Simulation summary

Crystal  Case  Method  Remark  Mean nearest-neighbour distance of carbon [Å]  Shift of C away from its nominal lattice site [Å]  net magnetic moment per dopant [μ_B]  avg. NN bond length of the replaced host atom (undoped) [Å]
AlP (F-43m) with C replacing 3.12% of the Al atoms (7.6×10²⁰ cm⁻³)  periodic array of neutral dopants, at the undoped r2SCAN lattice, site symmetry -43m  r2SCAN meta-GGA  not checked against measurements  2.047  0.00  0.87  2.372